compound; symmetry; case; theory; remark; valence band maximum below the vacuum level [eV]
(100)-oriented ordered HgSe0.5Te0.5 surface; P-4m2; 15.7 Å film; HSE06; -; 5.4
(010)-oriented BaN6 surface; P21/m; 4.3 Å film; HSE06; -; 6.5
(010)-oriented BaCF surface; C2/m; 10.8 Å film; PBEsol; doubtful: the cell isn't fully relaxed; 4.0
SrSnS2; P21/m; (100) surface, 4.2 Å film; r2SCAN+D3(BJ)-ATM; -; 4.5
Cd2HgTe3; -; (010) slab, about 14 Å thick ({110} on the underlying cubic axes), with Se for the outermost Te; HISS; -; 5.9
(100)-oriented Mg2AgAlS4 surface; I-42m; 8.5 Å film; r2SCAN; -; 6.5
(110)-oriented antifluorite Li2O surface; -; 4.9 Å film; PBEsol+D3(BJ); -; 4.8
HgGa2Se2; -; (010) film, about 9 Å thick ({11-20} on the underlying hexagonal axes); WC; -; 5.0
(010)-oriented Y4N2STe2 surface; C2/m; 7.9 Å film; PBEsol; -; 4.3
CsRbPtC2; P3m1; (11-20) surface, 11.0 Å film; r2SCAN; -; 1.9
Sb2S2Te; R-3m; two-dimensional structure, 3 layers; rev-vdW-DF2; -; 5.9
(100)-oriented InPS2Se2 surface; C2; 14.7 Å film; HSE12s; -; 6.6